Simulation summary

Task: estimate the r²SCAN result for an O atom (bonded to 2 In and 2 Zn; 3.16 Å from the defect) at an O vacancy holding one H (charge +1; as H on metal; the missing O was bonded to 1 In, 1 Ga and 1 Zn; nearest metals Ga at 2.0 Å, In at 2.1 Å, Zn at 2.7 Å, In at 3.1 Å and Ga at 3.4 Å) in a-InGaZnO4 model prepared by cooling at 270 K/ps (remark: not checked against measurements; a learned potential made the glass; without the cell's charged background, about 0.2 eV higher per unit of positive charge; with the core hole its sign may differ).
Answer: initial-state O 1s binding-energy shift (relative to its element's mean in the defect-free film) 0.36 eV and initial-state O 1s binding-energy shift (relative to the same atom without the defect) 0.31 eV

Task: estimate the rev-vdW-DF2//r2SCAN+rVV10 result for adsorption system of Co(CO)3(NO) on hydroxylated Al2O3(0001) (α phase), 15.3 bridging OH nm^-2 (adsorbed as the whole molecule, 0.73 per square nanometre) (remark: not checked against measurements).
Answer: adsorption energy (negative if bound) -0.41 eV

Task: estimate the ωB97M-V//r2SCAN+rVV10 result for the reaction O-H* + Ru(tmm)(CO)3 → O-Ru(CO)3(tmm·H)* (Ru(tmm)(CO)3 = tricarbonyl(trimethylenemethane)ruthenium) on amorphous SiO2 with 4.1 OH/nm² (surface cell area 1.45 nm²) (remark: not checked against measurements; one patch of a glass that a learned potential made; the reference surface relaxed to a lower form; the slab has a lower form).
Answer: reaction energy (from the separated reactants to the adsorbed products) -1.21 eV

Task: estimate the r2SCAN + spin-orbit coupling + Boltzmann transport with a constant mean free path result for hexagonal ZrCuGa in P63/mmc, No. 194 (r2SCAN-optimized geometry) (remark: the same calculation in r2SCAN missed its lab check; the lattice has imaginary phonons at 295 K in one or more functionals).
Answer: ordinary weak-field Hall coefficient at 295 K (negative if electron-like) (field along a) 0.615 ×10⁻¹⁰ m³/C, ordinary weak-field Hall coefficient at 295 K (negative if electron-like) (field along c) 4.65 ×10⁻¹⁰ m³/C and ordinary weak-field Hall coefficient at 295 K (negative if electron-like) (averaged over directions) 1.96 ×10⁻¹⁰ m³/C

Task: estimate the RPBE result for W in Im-3m (in shear on (110) along [001], other stresses relaxed).
Answer: true shear stress (at 1.4% shear strain) 1.97 GPa, true shear stress (at 3.5% shear strain) 4.86 GPa, true shear stress (at 7% shear strain) 9.50 GPa, true shear stress (at 10.5% shear strain) 13.9 GPa, true shear stress (at 14% shear strain) 17.5 GPa and true shear stress (at 17.5% shear strain) 20.5 GPa

Task: estimate the CCSD(T)//PBE0-D3(BJ) result for the gas-phase reaction Cu(nacnac)(NMe3) → Cu(nacnac) + NMe3 (nacnac: N,N'-dimethyl-2,4-pentanediiminato).
Answer: bond dissociation enthalpy at 298 K 86.6 kJ/mol

Q: What does harmonic transition-state theory on optB88-vdW//rev-vdW-DF2 give for SiH3Cl(ads) → SiH3(ads) + Cl(ads) on tetragonal MoSi2(112) (Si termination, Si precoverage 16.9 nm⁻²) (supercell area of 1.24 nm²) (remark: the same calculation in rev-vdW-DF2 missed its lab check on clean surfaces' barriers; the surface itself rearranges; the layer rearranges into a lower form than its reference; the layer has a lower arrangement that the search missed; counts from the reactant's rearranged layer)?
A: The log10 of the forward rate constant in s⁻¹ (200 °C) is 4.8, the log10 of the forward rate constant in s⁻¹ (300 °C) is 6.0, the log10 of the forward rate constant in s⁻¹ (400 °C) is 6.8 and the log10 of the backward rate constant in s⁻¹ (300 °C, per site at unit coverages) is -5.7.

Q: What does DD-PBE0 on HSE06 geometries give for an oxygen substitutional on nitrogen paired with a vacancy on the nitrogen sublattice in w-AlN (charge -1, spin 1/2, about Cs symmetry, nucleus: O with 3 Al at 1.81 to 1.89 Å, part of the defect, 2.54 Å from the atom with the most spin)?
A: The isotropic ¹⁷O hyperfine coupling a is -1.92 MHz, the axial ¹⁷O hyperfine coupling b (A∥ = a + 2b) is -0.56 MHz, the quadrupole coupling eQVzz/h of ¹⁷O is 2.70 MHz and the net spin on the atom (in its Voronoi cell) is 0.010 electrons.